DFT results

Task: estimate the HSE06 result for monoclinic HfO₂, space group P21/c, doped with calcium (3.12% of cation sites) and containing 1.56% compensating oxygen vacancies (fully relaxed, single Hf₃₁CaO₆₃ SQS).
Answer: mean static dielectric constant at fixed strain 16.8, smallest eigenvalue of the static ε_r tensor at zero strain change 14.4, intermediate principal static dielectric constant at constant strain 17.5 and maximum principal value of the clamped static dielectric tensor (constant strain) 18.7

Q: What does LDA give for the perovskite polymorph of CaZrO₃ (film orientation: (001), biaxial strain: +2%, space group: P21/m, axes: pseudocubic with a ≤ b, single domain, fixed strain, 0 K) (remark: not checked against measurements)?
A: The directionally averaged static relative permittivity ε_r is 71.3, the out-of-plane static κ is 25.7, the zero-frequency relative permittivity along a is 41.0, the static permittivity in the b direction is 147 and the c-axis static κ is 25.6.